We ran r²SCAN on an O atom (bonded to 2 Ga and 1 Zn; 3.60 Å from the defect) at an O vacancy with one H 2.2 Å away (charge -1; as H on metal; the missing O was bonded to 2 Ga and 2 Zn; the metals nearest to the vacant site are Ga at 1.4 Å, Ga at 1.6 Å, Zn at 2.1 Å, Zn at 2.6 Å and Zn at 2.7 Å) in a-Ga-Zn-O (cation ratio Ga:Zn = 1:1) (remark: such values missed their lab check; a learned potential made the glass; metals trap two of the electrons) and found that its ¹⁷O quadrupole coupling constant (C_Q) is 5.84 MHz and its EFG asymmetry parameter η is 0.18.